First-principles data

When Ag₂TeCl₆ (space group R3, rhombohedral) (R3 order with 33% unlike pairs) is calculated with r2SCAN+D3(BJ), the density is 3.961 g/cm³, the mean distance to the nearest neighbour is 2.520 Å, the lattice constant a is 6.631 Å and the lattice constant c is 36.73 Å. When Cs2MnF2I4 (space group I4/mmm) is calculated with r²SCAN, the density is 4.092 g/cm³ and the mean distance to the nearest neighbour is 2.695 Å. When La₃B₂C₂As₂ (space group C2/m, monoclinic) is calculated with r²SCAN, the density is 5.391 g/cm³, the mean distance to the nearest neighbour is 1.934 Å, the lattice constant a is 13.93 Å, the lattice constant b is 4.037 Å, the lattice constant c is 7.498 Å and the β of the conventional cell is 116.6 °. When PtMgO₃ (space group P6₃22, hexagonal) is calculated with HSE, the density is 7.765 g/cm³, the mean distance to the nearest neighbour is 2.046 Å, the lattice constant a is 5.003 Å, the lattice constant c is 5.276 Å and the mean distance from the Mg site to its 6 nearest neighbours is 2.189 Å. When IrSeF (space group P3m1, trigonal) is calculated with HSE06+D3, the density is 9.422 g/cm³, the mean distance to the nearest neighbour is 2.317 Å, the lattice constant a is 3.462 Å, the lattice constant c is 4.926 Å and the mean distance from the Se site to its 3 nearest neighbours is 2.358 Å. When CuPd₉Fe₂ (space group P4/mmm, tetragonal) is calculated with GGA-PBEsol, the density is 11.22 g/cm³, the mean distance to the nearest neighbour is 2.679 Å, the lattice constant a is 3.826 Å, the lattice constant c is 11.45 Å and the mean distance from the Pd site to its 12 nearest neighbours is 2.703 Å. We ran r²SCAN on Nb2CoAl3 (space group R-3m) and found that its density is 6.139 g/cm³, its mean distance to the nearest neighbour is 2.581 Å, its lattice constant a is 5.104 Å, its lattice constant c is 11.71 Å and its mean distance from the Nb site to its 16 nearest neighbours is 2.963 Å. When CdHgZnSe3 (space group P3m1) is calculated with GGA-PBEsol, the density is 6.429 g/cm³, the mean distance to the nearest neighbour is 2.546 Å, the lattice constant a is 4.202 Å, the lattice constant c is 10.39 Å and the mean distance from the Se site to its 4 nearest neighbours is 2.585 Å. When Cu₂NiSc₂ (space group I4/mmm, tetragonal) is calculated with r²SCAN, the density is 6.043 g/cm³, the mean distance to the nearest neighbour is 2.662 Å, the lattice constant a is 3.227 Å, the lattice constant c is 14.55 Å and the mean distance from the Ni site to its 14 nearest neighbours is 2.921 Å. We ran GGA-PBEsol on Li₄CaSb₂ (space group R3̄m, rhombohedral) and found that its density is 3.488 g/cm³, its mean distance to the nearest neighbour is 2.798 Å, its lattice constant a is 4.629 Å, its lattice constant c is 23.96 Å and its mean distance from the Sb site to its 10 nearest neighbours is 2.968 Å. We ran r²SCAN on In₃NAs₂ (space group Imm2, orthorhombic) and found that its density is 5.999 g/cm³, its mean distance to the nearest neighbour is 2.338 Å, its lattice constant a is 4.045 Å, its lattice constant b is 12.26 Å, its lattice constant c is 5.673 Å and its mean distance from the N site to its 4 nearest neighbours is 2.235 Å. We ran GGA-PBEsol on Bi₂Ba₃ (space group R3̄c, rhombohedral) and found that its density is 5.303 g/cm³, its mean distance to the nearest neighbour is 3.452 Å, its lattice constant a is 8.860 Å, its lattice constant c is 22.94 Å and its mean distance from the Ba site to its 4 nearest neighbours is 3.497 Å. We ran r2SCAN+rVV10 on Sn₄TaS₈Se₂ (space group P3m1, trigonal) and found that its density is 5.172 g/cm³, its mean distance to the nearest neighbour is 2.569 Å, its lattice constant a is 3.635 Å, its lattice constant c is 30.03 Å and its mean distance from the Ta site to its 6 nearest neighbours is 2.573 Å. When LaBaPSe (space group R3m, rhombohedral) is calculated with HSE, the density is 5.039 g/cm³, the mean distance to the nearest neighbour is 3.087 Å, the lattice constant a is 4.436 Å, the lattice constant c is 22.41 Å and the mean distance from the Ba site to its 6 nearest neighbours is 3.289 Å. When SnCs₂ClBr₅ (space group I4mm, tetragonal) is calculated with r²SCAN, the density is 4.195 g/cm³, the mean distance to the nearest neighbour is 2.864 Å, the lattice constant a is 7.703 Å, the lattice constant c is 10.93 Å and the mean distance from the Sn site to its 6 nearest neighbours is 2.601 Å. When Hg₈Se₃Te₅ (space group P3m1, trigonal) is calculated with r²SCAN, the density is 7.708 g/cm³, the mean distance to the nearest neighbour is 2.756 Å, the lattice constant a is 4.549 Å, the lattice constant c is 29.81 Å and the mean distance from the Hg site to its 4 nearest neighbours is 2.790 Å.